Compound; Space group; System; Functional; Remark; Result
TiGaO3; R3c; -; revTPSS; -; "near-Fermi-level density of states (DOS, window half-width ≈ 0.4 eV) 0.505 states/eV per atom; spin polarisation near the Fermi level 95.86 %; largest local spin magnetic moment μ_spin 0.852 μ_B"
TiTaNbAl9; Fmm2; point defect Ga_{Al} (next to 8 Al, 1 Nb, 1 Ta and 2 Ti), substitution level 1/27; GGA-PBE; -; near-Fermi-level density of states (DOS, window half-width ≈ 0.4 eV) 0.274 states/eV per atom
MoTiSe2Te2; P3m1; Br substituting for Se (next to 3 Ti), 1 in 8; r2SCAN+D3(BJ); -; near-Fermi-level density of states (DOS, window half-width ≈ 0.4 eV) 0.359 states/eV per atom
SrScB4C4; P4/m; point defect W_{Sc}, substitution level 1/4; optB88-vdW; -; near-Fermi-level density of states (DOS, window half-width ≈ 0.4 eV) 0.070 states/eV per atom
ordered NbS1.5Se0.5; P-6m2; neutral point defect V_{S} (site 1 of 3), 36-site supercell; PBE+D3(BJ); doubtful; near-Fermi-level density of states (DOS, window half-width ≈ 0.4 eV) 0.643 states/eV per atom
titanium nitride; -; point defect O_{N}, substitution level 1/16; r²SCAN; -; near-Fermi-level density of states (DOS, window half-width ≈ 0.4 eV) 0.396 states/eV per atom
Hf6ZrN7; C2/m; -; r²SCAN; -; near-Fermi-level density of states (DOS, window half-width ≈ 0.4 eV) 0.298 states/eV per atom
Hf6Al2CN; C2/m; neutral Al vacancy, 30-atom cell; GGA-PBEsol; -; near-Fermi-level density of states (DOS, window half-width ≈ 0.4 eV) 0.602 states/eV per atom
HfZrCN; R3m; point defect Pb_{Zr}, 12.5% Pb-doped; GGA-PBE; -; near-Fermi-level density of states (DOS, window half-width ≈ 0.4 eV) 0.248 states/eV per atom
V2NbN3; P-6m2; -; LAK; -; near-Fermi-level density of states (DOS, window half-width ≈ 0.4 eV) 0.142 states/eV per atom
A15 Ti3Ir; -; -; DFT-LDA; -; near-Fermi-level density of states (DOS, window half-width ≈ 0.4 eV) 1.333 states/eV per atom
TiSnSe4; P-3m1; point defect Sb_{Se} (next to 3 Ti), substitution level 1/16; PBE+D3(BJ); -; near-Fermi-level density of states (DOS, window half-width ≈ 0.4 eV) 0.338 states/eV per atom
LaMg2Al3; P6/mmm; point defect Au_{Mg}, substitution level 1/12; GGA-PBEsol; -; near-Fermi-level density of states (DOS, window half-width ≈ 0.4 eV) 0.478 states/eV per atom
AgCuAl; P3m1; neutral Ag-on-Cu antisite, 27-atom cell; DFT-LDA; -; near-Fermi-level density of states (DOS, window half-width ≈ 0.4 eV) 0.310 states/eV per atom
GeSi2C2Sn; P3m1; neutral point defect V_{Ge}, 24-site supercell; GGA-PBE; -; near-Fermi-level density of states (DOS, window half-width ≈ 0.4 eV) 0.179 states/eV per atom
Mg3Cu2Ag3; C222; -; GGA-PBE; -; near-Fermi-level density of states (DOS, window half-width ≈ 0.4 eV) 0.280 states/eV per atom
Li2AuGa; F-43m; point defect Al_{Ga}, substitution level 1/8; r²SCAN; -; near-Fermi-level density of states (DOS, window half-width ≈ 0.4 eV) 0.292 states/eV per atom
HfTaNbC3; I4mm; point defect B_{C} (next to 4 Hf, 1 Nb and 1 Ta), 6.67% B-doped; r²SCAN; -; near-Fermi-level density of states (DOS, window half-width ≈ 0.4 eV) 0.303 states/eV per atom
TaNbSe2Te2; P-6m2; point defect In_{Nb}, 11.1% In-doped; PBE+D3(BJ); -; near-Fermi-level density of states (DOS, window half-width ≈ 0.4 eV) 0.647 states/eV per atom
Sn6C5Ge; P3m1; point defect N_{C} (site 5 of 5), substitution level 1/15; r2SCAN+rVV10; -; near-Fermi-level density of states (DOS, window half-width ≈ 0.4 eV) 0.214 states/eV per atom
HfGa2-type TiAl2; -; -; GGA-PBEsol; -; near-Fermi-level density of states (DOS, window half-width ≈ 0.4 eV) 0.439 states/eV per atom
Si3CGe2; Cm; -; r2SCAN+D3(BJ)-ATM; -; near-Fermi-level density of states (DOS, window half-width ≈ 0.4 eV) 0.059 states/eV per atom
TaMoCN; P-6m2; -; r²SCAN; -; near-Fermi-level density of states (DOS, window half-width ≈ 0.4 eV) 0.412 states/eV per atom
SnSi5C4Ge2; P3m1; -; GFN1-xTB (tight binding); -; near-Fermi-level density of states (DOS, window half-width ≈ 0.4 eV) 0.143 states/eV per atom